Simulation summary

InGa5P5Sb (space group P3m1), +1.2% biaxial strain in the (0001) plane
functional: GGA-PBEsol
strain energy per atom: 3.219 meV/atom
mean in-plane stress (negative in compression): 1.894 GPa

layered hexagonal MgMoN2, -4.5% biaxial strain in the (10-10) plane
functional: AM05
strain energy per atom: 77.25 meV/atom
mean in-plane stress (negative in compression): -30.76 GPa

Pb2MgSnTe4 (space group R3m), +2% biaxial strain in the (11-20) plane
functional: r²SCAN
strain energy per atom: 3.811 meV/atom
mean in-plane stress (negative in compression): 0.689 GPa

BaCaNi (space group P21/m), -2% uniaxial strain along [100]
functional: GGA-PBEsol
strain energy per atom: 0.832 meV/atom
uniaxial stress σ (positive in tension): -0.409 GPa

Mg3Zn2O5 (space group I4/mmm), +3.6% shear strain between [001] and [100]
functional: PET-MAD-S 1.6+D3(BJ) (machine-learned potential)
strain energy per atom: 4.624 meV/atom
shearing stress (τ): 4.397 GPa

Y2CS (space group R3m), -2.25% biaxial strain in the (11-20) plane
functional: PET-OMAD-S (machine-learned potential)
strain energy per atom: 13.43 meV/atom
mean in-plane stress (negative in compression): -5.248 GPa

TiPd2 (space group I4/mmm), -3% uniaxial strain along [001], other dimensions held
functional: PET-MAD-S 1.6 (machine-learned potential)
strain energy per atom: 10.73 meV/atom
uniaxial stress σ (positive in tension): -7.949 GPa

niobium monoarsenide (space group I41md), +1% biaxial strain in the (110) plane
functional: GGA-PBEsol
strain energy per atom: 3.954 meV/atom
mean in-plane stress (negative in compression): 3.743 GPa

zinc-blende ZnSe, +1.5% uniaxial strain along [001]
functional: r2SCAN+D3(BJ)-ATM
strain energy per atom: 0.817 meV/atom
uniaxial stress σ (positive in tension): 0.792 GPa

zinc-blende cadmium(II) telluride (space group F-43m), +1% biaxial strain in the (110) plane
functional: r²SCAN
strain energy per atom: 1.455 meV/atom
mean in-plane stress (negative in compression): 0.657 GPa

ramsdellite TiO2 (space group Pnma), +2.4% biaxial strain in the (100) plane
functional: vdW-DF3-opt1
strain energy per atom: 9.205 meV/atom
mean in-plane stress (negative in compression): 5.429 GPa

Mg3ZnO4 (space group Cmmm), +3.6% biaxial strain in the (001) plane
functional: MS1
strain energy per atom: 26.76 meV/atom
mean in-plane stress (negative in compression): 11.88 GPa

w-BN (space group P63mc), +1.5% shear strain between [11-20] and [1-100]
functional: GGA-PBEsol
strain energy per atom: 1.669 meV/atom
shearing stress (τ): 6.067 GPa

LiSnBr3 (space group P21/m), +1.12% shear strain between [100] and [010]
functional: r²SCAN
strain energy per atom: 0.012 meV/atom
shearing stress (τ): 0.012 GPa

MgCd2S3 (space group P-3m1), -1% biaxial strain in the (0001) plane
functional: r2SCAN+D4
strain energy per atom: 2.089 meV/atom
mean in-plane stress (negative in compression): -1.577 GPa

MgHgSe2 (space group I-42d), -2% uniaxial strain along [001]
functional: r²SCAN
strain energy per atom: 0.850 meV/atom
uniaxial stress σ (positive in tension): -0.476 GPa